- SiH3SiH2SiH2 adsorbed on the Si-terminated TaSi2(10-12) surface precovered with 11.8 Si atoms/nm², slab area 1.53 × 10⁻¹⁴ cm² per cell: optB88-vdW//rev-vdW-DF2 (remark: the same calculation in rev-vdW-DF2 missed its lab check on clean surfaces; an adsorbed state may be short-lived) change in adsorption energy from the clean surface (positive if weaker) 0.24 eV
- H2 adsorbed on Rh(111) precovered with 2.5 Me-amd per nm², 1.57 nm² cell, Me-amd: N,N'-dimethylacetamidinate: rev-vdW-DF2 (remark: this method missed its lab check on clean surfaces; it may split as it lands; the clean surface's cell may differ in width) change in adsorption energy from the clean surface (positive if weaker) 0.11 eV
- SiH3N(CH3)2 adsorbed on Ru/Si-terminated CsCl-type RuSi(110) precovered with 6.2 CO per nm², 0.97 nm² cell: rev-vdW-DF2 (remark: this method missed its lab check on clean surfaces; the surface itself rearranges; an adsorbed state may be short-lived; it may split as it lands) change in adsorption energy from the clean surface (positive if weaker) 0.66 eV
- Al(CH3)2Cl adsorbed on Al-terminated RuAl(100) precovered with 2.5 acac per nm², 1.61 nm² cell, acac: acetylacetonate: optB88-vdW//rev-vdW-DF2 (remark: the same calculation in rev-vdW-DF2 missed its lab check on clean surfaces; the clean surface's cell may differ in width; it binds differently on the clean surface) change in adsorption energy from the clean surface (positive if weaker) -0.26 eV
- N2H4 adsorbed on Ir(111) precovered with 2.5 Me-amd per nm², 1.61 nm² cell, Me-amd: N,N'-dimethylacetamidinate: optB88-vdW//rev-vdW-DF2 (remark: the same calculation in rev-vdW-DF2 missed its lab check on clean surfaces; the clean surface's cell may differ in width) change in adsorption energy from the clean surface (positive if weaker) 0.34 eV
- MoO2F2 adsorbed on CH3-precovered Mo(110) with 7.1 CH3 per nm², slab area 1.12 × 10⁻¹⁴ cm² per cell: rev-vdW-DF2 (remark: this method missed its lab check on clean surfaces; it may split as it lands) change in adsorption energy from the clean surface (positive if weaker) 1.03 eV
- Ru(dmpd)2 adsorbed on Ru(10-15) precovered with 5.9 CO per nm², 1.69 nm² cell, dmpd: 2,4-dimethylpentadienyl: optB88-vdW//rev-vdW-DF2 (remark: the same calculation in rev-vdW-DF2 missed its lab check on clean surfaces; an adsorbed state may be short-lived; it binds differently on the clean surface) change in adsorption energy from the clean surface (positive if weaker) 1.09 eV
- ScBr3 adsorbed on Al/Sc-terminated Al3Sc(111) precovered with 8.6 CH3 per nm², 1.16 nm² cell: RPBE//rev-vdW-DF2 (remark: the same calculation in rev-vdW-DF2 missed its lab check on clean surfaces; the layer rearranges into a higher form than its reference, and a lower one may exist; it binds differently on the clean surface) change in adsorption energy from the clean surface (positive if weaker) 1.17 eV
- SiI2 adsorbed on Ni-terminated δ-Ni2Si(100) (axes b < a < c) precovered with 13.4 Si per nm², 1.05 nm² cell: optB88-vdW//rev-vdW-DF2 (remark: the same calculation in rev-vdW-DF2 missed its lab check on clean surfaces; the surface itself rearranges; a bond is so stretched that an adsorbate may be little more than its pieces; the clean surface was searched harder than the layer) change in adsorption energy from the clean surface (positive if weaker) 1.22 eV
- Si-terminated tetragonal MoSi2(112) with 1.8 C6H6 per nm² preadsorbed plus adsorbed atomic I, slab area 1.65 × 10⁻¹⁴ cm² per cell: rev-vdW-DF2 (remark: this method missed its lab check on clean surfaces; an adsorbed state may be short-lived; the clean surface's cell may differ in width) change in adsorption energy from the clean surface (positive if weaker) 0.10 eV
- AlH3(N(CH3)3) adsorbed on Al-terminated θ-CuAl2(001) precovered with 0.5 iPr-amd per nm², 1.83 nm² cell, iPr-amd: N,N'-diisopropylacetamidinate: rev-vdW-DF2 (remark: this method missed its lab check on clean surfaces; the clean surface's cell may differ in width) change in adsorption energy from the clean surface (positive if weaker) 0.09 eV
- Pt(CH3)2(CO)2 adsorbate on the Si-terminated (011) surface of PtSi (axis setting b < a < c) precovered with 5.7 I atoms per nm², slab area 1.58 × 10⁻¹⁴ cm² per cell: rev-vdW-DF2 (remark: this method missed its lab check on clean surfaces; the surface itself rearranges; it may split as it lands; it binds differently on the clean surface) change in adsorption energy from the clean surface (positive if weaker) 0.92 eV
- SiH2CH3 adsorbed on the Ni/Si-terminated (111) surface of NiSi precovered with 0.6 iPr-dad per nm², 1.54 nm² cell, iPr-dad: 1,4-diisopropyl-1,4-diazabutadiene: r²SCAN+rVV10//rev-vdW-DF2 (remark: the same calculation in rev-vdW-DF2 missed its lab check on clean surfaces; the clean surface's cell may differ in width) change in adsorption energy from the clean surface (positive if weaker) -0.02 eV
- TiBr4 on Al-terminated Al3Ti(110) with 7.1 Br atoms per nm² preadsorbed, slab area 1.4 × 10⁻¹⁴ cm² per cell: RPBE//rev-vdW-DF2 (remark: the same calculation in rev-vdW-DF2 missed its lab check on clean surfaces; the surface itself rearranges; the program warned about an electronic state; the layer has a lower arrangement that the search missed; may include a further rebuilding of the surface; it binds differently on the clean surface) change in adsorption energy from the clean surface (positive if weaker) 1.26 eV
- Ta(CH3)3Cl2 adsorbate on the Al termination of Al3Ta(110) with an existing CH3 adlayer (7.2 CH3 nm⁻²), slab area 1.4 × 10⁻¹⁴ cm² per cell: RPBE//rev-vdW-DF2 (remark: the same calculation in rev-vdW-DF2 missed its lab check on clean surfaces; the layer has a lower arrangement that the search missed; it binds differently on the clean surface) change in adsorption energy from the clean surface (positive if weaker) 0.10 eV
- SiHCl2 adsorbed on Si-terminated MnP-type RhSi(011) (axes b < a < c) precovered with 4.4 CH2CHCH2 per nm², slab area 1.58 × 10⁻¹⁴ cm² per cell: rev-vdW-DF2 (remark: this method missed its lab check on clean surfaces; the layer rearranges into a higher form than its reference, and a lower one may exist; an adsorbed state may be short-lived) change in adsorption energy from the clean surface (positive if weaker) 1.05 eV
- NbI5 adsorbed on the Si-terminated NbSi2(10-12) surface precovered with 13.7 Si atoms/nm², slab area 1.53 × 10⁻¹⁴ cm² per cell: r²SCAN+rVV10//rev-vdW-DF2 (remark: the same calculation in rev-vdW-DF2 missed its lab check on clean surfaces; the surface itself rearranges; an adsorbed state may be short-lived; it may split as it lands; the layer has a lower arrangement that the search missed) change in adsorption energy from the clean surface (positive if weaker) 0.59 eV
- Si2Cl6 adsorbed on Si-terminated CoSi2(111) precovered with 5.4 Co per nm², 1.12 nm² cell: rev-vdW-DF2 (remark: this method missed its lab check on clean surfaces; it binds differently on the clean surface) change in adsorption energy from the clean surface (positive if weaker) -0.67 eV
- Al(CH3)3 adsorbed on the Al/Ni-terminated (110) surface of NiAl precovered with 1.2 iPr-dad per nm², 1.64 nm² cell, iPr-dad: 1,4-diisopropyl-1,4-diazabutadiene: optB88-vdW//rev-vdW-DF2 (remark: the same calculation in rev-vdW-DF2 missed its lab check on clean surfaces; the clean surface's cell may differ in width) change in adsorption energy from the clean surface (positive if weaker) -0.24 eV
- Ni(cyclo[CCHCHCHCH]) adsorbed on Si-terminated NiSi2(111) precovered with 15.6 Ni per nm², slab area 1.15 × 10⁻¹⁴ cm² per cell: rev-vdW-DF2 (remark: this method missed its lab check on clean surfaces; an adsorbed state may be short-lived; it binds differently on the clean surface) change in adsorption energy from the clean surface (positive if weaker) 0.42 eV